Simulation summary

HSE06@PBE predicts that the (010) surface of InGa2N3 (Imm2) (20.0 Å film) has an electron affinity of 4.97 eV.

DFT (PBEsol) gives zirconium substituting for titanium (ZrTi) (site 2 of 2) in Ti$_{5}$CoIn$_{2}$N$_{2}$ (I4/mmm) (20% Zr) (remark: not the ground state) a lattice constant a of 5.994 Å, a lattice constant c of 7.986 Å, a mean distance from the doped site to its 2 nearest neighbours of 2.254 Å and a change in volume per atom of 4.461 %.

PBE+D3 gives a neutral vacancy on the tellurium sublattice (VTe) (site 2 of 7) in Bi$_{2}$Sb$_{4}$Se$_{2}$Te$_{7}$ (P1) (30-atom cell) a calculated widest gap near the Fermi level of 0.311 eV and a calculated gap between filled and empty levels of 0.311 eV.

DFT (r2SCAN) predicts that ordered CdS$_{0.5}$Te$_{0.5}$ (Pmn2$_{1}$) has a volume of 29.9 Å³ per atom.

PET-OMat-S (machine-learned potential) gives Ag$_{3}$NbO$_{4}$ (C2/c) (remark: doubtful: it relaxed to a cell whose proportions differ from the given one's by over 8%) an elastic Debye temperature of 183.4 K.

DFT-LDA predicts that tin substituting for gallium (SnGa) (site 1 of 2) in Ag$_{2}$Ga (P$\bar{6}$2m) (1 in 9) has a substitution energy of 0.49 eV.

DFT (PBEsol) gives ordered Sn$_{0.5}$Ge$_{0.5}$ (C2/m) a volume of 22.6 Å³ per atom.

DFT (PBEsol) predicts that C substituting for N in WC-type NbN (P-6m2) (1 in 18) has a lattice constant a of 2.938 Å, a lattice constant c of 2.853 Å, a mean distance from the doped site to its 6 nearest neighbours of 2.216 Å and a change in volume per atom of 0.225 %.